[r2SCAN on r2SCAN+rVV10 geometries] pristine AlN(101̄0), Cl atom (bonded to Mo) of intact adsorbed MoO2Cl2, coverage 1.08 × 10¹⁴ cm⁻² (remark: partly dissociated, with a bond stretched by over 18%; at best metastable, as a reacted form is lower; less sure, as electrons probably drifted into a level that the hole pulls down): q_Bader(Cl) with the core hole (hole charge included) = 0.12 e, change in adsorbate Bader electron population from the ground state to the core-hole state (overestimates electron transfer) = 0.35
[r2SCAN on r2SCAN+rVV10 geometries] clean Ru(0001), Cl atom (in Cl2Mo; bonded to Mo, and to Ru of the surface; one of 2 alike) of the adsorbed product of the step MoCl3* → MoCl2* + Cl* (earlier: MoCl5 dissociates at its bond to Cl, then the fragment gives Cl to the face), coverage 0.99 × 10¹⁴ cm⁻² (remark: the product may have lower forms): net Bader charge of the chlorine atom in the ground state = -0.55 e, q_Bader(Cl) with the core hole (hole charge included) = -0.03 e, change in adsorbate Bader electron population from the ground state to the core-hole state (overestimates electron transfer) = 0.76, initial-state ΔBE(Cl 2p3/2) range across like atoms (max − min) = 0.11 eV
[r2SCAN on r2SCAN+rVV10 geometries] hydrogen-passivated Si(100)-2×1 surface with a single H on every dimer atom, Cl atom (bonded to Zr; one of 4 alike) of intact adsorbed ZrCl4, coverage 0.85 × 10¹⁴ cm⁻²: net Bader charge of the chlorine atom in the ground state = -0.59 e, q_Bader(Cl) with the core hole (hole charge included) = 0.09 e, change in adsorbate Bader electron population from the ground state to the core-hole state (overestimates electron transfer) = 0.14, initial-state ΔBE(Cl 2p3/2) range across like atoms (max − min) = 0.13 eV
[r2SCAN on r2SCAN+rVV10 geometries] clean Mo(110), Cl atom (in Cl3Si; bonded to Si, and to Mo of the surface) of the adsorbed product of the step SiCl4 → SiCl3* + Cl*, coverage 0.89 × 10¹⁴ cm⁻² (remark: the product may have lower forms): net Bader charge of the chlorine atom in the ground state = -0.73 e, q_Bader(Cl) with the core hole (hole charge included) = -0.11 e, change in adsorbate Bader electron population from the ground state to the core-hole state (overestimates electron transfer) = 0.64